DFT results

| formula | symmetry | case | theory | remark | result |
|---|---|---|---|---|---|
| tetragonal Ba2Zn2AsSbF2 | No. 99 | - | r²SCAN+SOC | - | computed HOMO-LUMO gap 0.000 eV |
| β-copper(I) gallium oxide | - | - | DFT (PBEsol) | - | computed HOMO-LUMO gap 0.173 eV |
| PtSe2Br2 | - | neutral Se-on-Br antisite in a sheet, 20-atom cell | DFT (PBEsol) | - | computed HOMO-LUMO gap 0.000 eV |
| Na3NpO4 | Fmmm | - | r²SCANh | - | computed HOMO-LUMO gap 0.116 eV; maximum spin magnetic moment on a single atom 1.774 μB |
| Cu3Au-type Pd3Sn | - | - | HSE06 hybrid DFT | - | computed HOMO-LUMO gap 0.000 eV |
| triclinic Nb3S5 | No. 1 | - | HISS | - | computed HOMO-LUMO gap 0.023 eV |
| tetragonal CuGa3As2Se2 | No. 115 | Bi substitutional on As, substitution level 1/8 | r2SCAN meta-GGA | - | computed HOMO-LUMO gap 0.076 eV |
| monoclinic Nb2RuSi2 | No. 12 | neutral Si-on-Nb antisite defect, supercell size: 30 atoms | HSE06 hybrid DFT | - | computed HOMO-LUMO gap 0.000 eV |
| stannite Cu2ZnSiTe4 | - | Ge substitutional on Zn, substitution level 1/4 | HSE06 hybrid DFT | doubtful: the k-mesh, or the interpolation on it, may be too coarse | computed HOMO-LUMO gap 0.046 eV |
| rhombohedral Ga3NP2 | No. 146 | Se substitutional on P (site 2 of 2), substitution level 1/8 | HSE06 hybrid DFT | - | computed HOMO-LUMO gap 0.000 eV |
| orthorhombic Cd3ZnSe2Te2 | No. 25 | Ga substitutional on Cd (site 1 of 3), substitution level 1/12 | DFT-LDA | - | computed HOMO-LUMO gap 0.000 eV |
| trigonal Ga6PAs2Sb3 | No. 156 | neutral H interstitial, supercell size: 36 atoms | PBEsol+D3(BJ) | - | computed HOMO-LUMO gap 0.000 eV |
| orthorhombic Pb4SeTe3 | No. 65 | neutral Pb-on-Te antisite defect (site 2 of 2), supercell size: 32 atoms | r2SCAN meta-GGA | doubtful: the moment doesn't fit the electron count, so bands are partly filled on this k-mesh | computed HOMO-LUMO gap 0.000 eV |
| Ga2Al2As3Sb | Cm | Si substituting for Sb (site 2 of 2), 1 in 6 | DFT (PBEsol) | - | computed HOMO-LUMO gap 0.000 eV |
| hexagonal In2AlAs3 | No. 186 | - | rev-vdW-DF2 | - | computed HOMO-LUMO gap 0.124 eV |
| In6GaAs2Sb5 | R3m | Al substituting for In (site 4 of 6), 16.7% Al | GAM | - | computed HOMO-LUMO gap 0.000 eV |